crystal & case & method & remark & optical effective mass (undoped host with as many electrons in rigid bands) [m_e] & unscreened plasma energy (undoped host with as many electrons in rigid bands) [eV] \\
\hline
α-Ga2O3 (R-3c) with Zr on 3.12% of the Ga sites (1.3×10²¹ cm⁻³) & periodic array of neutral dopants, at the undoped r2SCAN lattice, no spin-orbit coupling & r2SCAN & the same calculation in HSE06 missed its lab check & 0.438 & 2.02 \\